LAK on r²SCAN geometries run on In-Ga-O in the amorphous phase (In:Ga at. ratio 1:2), O atom (bonded to 2 In and 1 Ga; 3.08 Å from the defect) at an O vacancy with one H 3.6 Å away (charge -1; as H on metal; the missing O was bonded to 1 In and 2 Ga; the metals nearest to the vacant site are In at 1.5 Å, Ga at 1.7 Å, In at 2.5 Å, Ga at 3.0 Å and Ga at 3.3 Å) (remark: such values missed their lab check; a learned potential made the glass; metals trap two of the electrons, and in HSE06 such forms are almost never as stable as charge +1) finished: quadrupole coupling C_Q of ¹⁷O = 5.31 MHz
harmonic transition-state theory on optB88-vdW//rev-vdW-DF2 run on reaction Cu(Me-amd)* → Cu* + Me-amd* on Al-terminated θ-CuAl2(001) precovered with 21.9 Cu per nm², 1.46 nm² cell, Me-amd: N,N'-dimethylacetamidinate (remark: the same calculation in rev-vdW-DF2 missed its lab check on clean surfaces' barriers; the layer has a lower arrangement that the search missed; the barrier may be too high, as the path starts above the reactants' lowest state; the surface itself rearranges; counts from the reactant's rearranged layer; the top may be too high, as its layer is in a higher form than the reactant's; the layer is metastable; may be too fast, as any rise to the separated fragments isn't counted) finished: log10 of the reaction probability per collision from the gas (300 °C) = 0.0
LAK on r²SCAN geometries run on amorphous mixed oxide of indium, gallium and zinc in the atomic proportions 3:2:1, O atom (bonded to 1 In, 1 Ga and 2 Zn; 3.26 Å from the defect) at an O vacancy holding two H (charge 0; as two H on metals; the missing O was bonded to 2 In, 1 Ga and 1 Zn; nearest metals Zn at 1.7 Å, Ga at 2.0 Å, In at 2.8 Å, In at 2.8 Å and In at 3.2 Å) (remark: such values missed their lab check; a learned potential made the glass; includes a lasting rearrangement of the glass) finished: quadrupole coupling C_Q of ¹⁷O = 2.21 MHz
rev-vdW-DF2 run on CpH adsorbed on Al-terminated Ni2Al3(10-11) finished: zero-point energy change on adsorption = 0.02 eV, net Bader charge on the adsorbate = -1.46 e, work function change on adsorption (one adsorbate per 1.21 nm²) = -0.24 eV, highest harmonic wavenumber of the adsorbate = 3095 cm-1